crystal & symmetry & method & result \\
\hline
Rb2Cu2ZrTe4 & No. 21 & HSE06 & calculated least direct gap 2.08 eV \\
Hf5Sn7O24 & No. 3 & r2SCAN+rVV10 & calculated least direct gap 3.13 eV \\
LiMg2InTe4 & No. 31 & HSE06 & calculated least direct gap 2.71 eV; calculated band gap with spin-orbit coupling 2.35 eV \\
SnGeSe4 & No. 82 & HSE06 & calculated least direct gap 2.23 eV; calculated band gap with spin-orbit coupling 2.14 eV \\
Gd2Si2O7 & No. 62 & HSE06 & calculated least direct gap 6.91 eV \\
Cs4KAu4Br & No. 123 & HSE06 & calculated least direct gap 1.64 eV; calculated band gap with spin-orbit coupling 0.72 eV \\
K8HC13O(OH)7 & No. 2 & HSE06 & calculated least direct gap 0.62 eV \\
LiSr3CdAsS3 & No. 160 & r2SCAN & calculated least direct gap 1.79 eV \\